formula	space group	case	method	N vacancy formation energy with RPA correction [eV]
V3N2	R-3c	neutral N vacancy	r2SCAN with the RPA's correction	2.08
copper hafnium nitride (CuHf2N3)	#166	neutral missing N atom	r2SCAN with the RPA's correction	3.70
ordered In0.8Al0.2N	#4	neutral missing N atom	r2SCAN with the RPA's correction	1.11